Simulation summary

formula	symmetry	case	theory	remark	result
wurtzite AlN	P63mc	C on N's site next to Zr on Al's site, charge -1, spin 1/2, about Cs symmetry, nucleus: N with 3 Al at 1.84 to 1.88 Å and 1 Zr at 2.09 Å, 2.09 Å from the atom with the most spin, mean of 2 alike	HSE06 hybrid DFT	rough, as it's sensitive to the k-mesh	isotropic part of the nitrogen-14 hyperfine tensor 1.57 MHz; ¹⁴N anisotropic hyperfine constant b (A∥ = a + 2b) 1.30 MHz
wurtzite GaN	-	lithium dopant on a gallium site next to a fluorine dopant on a nitrogen site, charge +1, spin 1/2, about Cs symmetry, nucleus: N with 3 Ga at 1.94 to 1.95 Å and 1 Li at 2.37 Å, with the most spin	r2SCAN on HSE06 geometries	in a test radical the isotropic part was over 25% off the all-electron value	isotropic part of the nitrogen-14 hyperfine tensor 46.2 MHz; ¹⁴N anisotropic hyperfine constant b (A∥ = a + 2b) 31.9 MHz
Si2N2O	Cmc21	nitrogen antisite on the oxygen site next to an aluminum dopant on a silicon site, charge 0, spin 1, about C1 symmetry, nucleus: N with 3 Si at 1.69 to 1.74 Å, 2.74 Å from the atom with the most spin	PBEsol on HSE06 geometries	-	isotropic part of the nitrogen-14 hyperfine tensor 0.41 MHz; ¹⁴N anisotropic hyperfine constant b (A∥ = a + 2b) 1.75 MHz; quadrupolar coupling constant C_Q for nitrogen-14 -1.60 MHz; Voronoi spin population of the atom 0.063 electrons
monoclinic HfO2	-	nitrogen dopant on an oxygen site next to a lanthanum dopant on a hafnium site, charge -1, spin 1/2, on the O site with 4 Hf at a mean 2.20 Å, about C1 symmetry, nucleus: N with 3 Hf at 2.17 to 2.24 Å and 1 La at 2.42 Å, part of the defect and with the most spin	HSE06 hybrid DFT	this charge is never the stable one	isotropic part of the nitrogen-14 hyperfine tensor 19.7 MHz; ¹⁴N anisotropic hyperfine constant b (A∥ = a + 2b) 36.8 MHz; quadrupolar coupling constant C_Q for nitrogen-14 5.74 MHz; electric field gradient asymmetry parameter 0.05; Voronoi spin population of the atom 0.811 electrons; atomic s spin population ρ_s (PAW sphere) 0.017 electrons
β-Si3N4	P63/m	Rh on Si's site, charge 0, spin 1/2, about Cs symmetry, nucleus: N with 3 Si at 1.72 Å, 4.41 Å from the atom with the most spin	PBEsol on HSE06 geometries	-	isotropic part of the nitrogen-14 hyperfine tensor 3.69 MHz; ¹⁴N anisotropic hyperfine constant b (A∥ = a + 2b) 1.04 MHz; quadrupolar coupling constant C_Q for nitrogen-14 -2.00 MHz; Voronoi spin population of the atom 0.020 electrons
h-BN	P63/mmc	Al on B's site next to Al on B's site, at the measured lattice, charge +1, spin 1/2, about C2 symmetry, nucleus: N with 1 B at 1.41 Å and 2 Al at 1.80 Å, with the most spin	DD-PBE0 on HSE06 geometries	-	isotropic part of the nitrogen-14 hyperfine tensor 21.6 MHz; ¹⁴N anisotropic hyperfine constant b (A∥ = a + 2b) 35.5 MHz; quadrupolar coupling constant C_Q for nitrogen-14 4.43 MHz; Voronoi spin population of the atom 0.702 electrons
anatase TiO2	I41/amd	yttrium dopant on a titanium site next to a nitrogen dopant on an oxygen site, charge -1, spin 1/2, about C2v symmetry, nucleus: N with 2 Ti at 1.97 Å and 1 Y at 2.34 Å, part of the defect and with the most spin	PBEsol on HSE06 geometries	this charge is never the stable one	isotropic part of the nitrogen-14 hyperfine tensor 13.6 MHz; ¹⁴N anisotropic hyperfine constant b (A∥ = a + 2b) 32.0 MHz; quadrupolar coupling constant C_Q for nitrogen-14 5.41 MHz; Voronoi spin population of the atom 0.764 electrons
diamond-cubic Ge	-	oxygen at an interstitial site next to a nitrogen substitutional, at the measured lattice, charge 0, spin 1/2, about C1 symmetry, nucleus: N with 3 Ge at 1.92 to 1.97 Å, part of the defect, 3.03 Å from the atom with the most spin	r2SCAN on HSE06 geometries	in a test radical the isotropic part was over 25% off the all-electron value	isotropic part of the nitrogen-14 hyperfine tensor 42.6 MHz; ¹⁴N anisotropic hyperfine constant b (A∥ = a + 2b) 4.06 MHz
alpha-Al2O3	-	nitrogen dopant on an oxygen site next to a chlorine dopant on an oxygen site, charge +1, spin 1/2, about C1 symmetry, nucleus: N with 4 Al at 1.91 to 2.02 Å, part of the defect and with the most spin	DD-PBE0 on HSE06 geometries	-	isotropic part of the nitrogen-14 hyperfine tensor 23.7 MHz; ¹⁴N anisotropic hyperfine constant b (A∥ = a + 2b) 39.1 MHz; quadrupolar coupling constant C_Q for nitrogen-14 5.82 MHz; Voronoi spin population of the atom 0.827 electrons
bixbyite In2O3	Ia-3	zinc dopant on an indium site next to a nitrogen dopant on an oxygen site, charge +3, spin 1/2, on the In site with 6 O at a mean 2.19 Å, about C1 symmetry, nucleus: N with 2 O at 1.33 Å and 1 Zn at 1.93 Å, part of the defect and with the most spin	HSE06 hybrid DFT	-	isotropic part of the nitrogen-14 hyperfine tensor 42.8 MHz; ¹⁴N anisotropic hyperfine constant b (A∥ = a + 2b) 36.6 MHz; quadrupolar coupling constant C_Q for nitrogen-14 4.76 MHz; electric field gradient asymmetry parameter 0.32; Voronoi spin population of the atom 0.591 electrons; atomic s spin population ρ_s (PAW sphere) 0.022 electrons
hexagonal La2O3	P-3m1	zirconium dopant on a lanthanum site next to a nitrogen dopant on an oxygen site, charge +1, spin 1/2, on the O site with 6 La at a mean 2.73 Å, about C1 symmetry, nucleus: N with 1 Zr at 2.34 Å, 5 La at 2.64 to 3.26 Å and 1 O at 2.65 Å, part of the defect and with the most spin	DD-PBE0 on HSE06 geometries	this charge is never the stable one	isotropic part of the nitrogen-14 hyperfine tensor 16.1 MHz; ¹⁴N anisotropic hyperfine constant b (A∥ = a + 2b) 35.6 MHz; quadrupolar coupling constant C_Q for nitrogen-14 5.67 MHz; Voronoi spin population of the atom 0.851 electrons
zinc blende GaAs	F-43m	tin dopant on a gallium site next to a nitrogen dopant on an arsenic site, charge 0, spin 1/2, about C3v symmetry, nucleus: N with 3 Ga at 2.03 Å and 1 Sn at 2.37 Å, part of the defect and with the most spin	DD-PBE0 on HSE06 geometries	a mean over unlike nuclei or directions	isotropic part of the nitrogen-14 hyperfine tensor 109 MHz; ¹⁴N anisotropic hyperfine constant b (A∥ = a + 2b) 7.11 MHz; quadrupolar coupling constant C_Q for nitrogen-14 -0.36 MHz; Voronoi spin population of the atom 0.184 electrons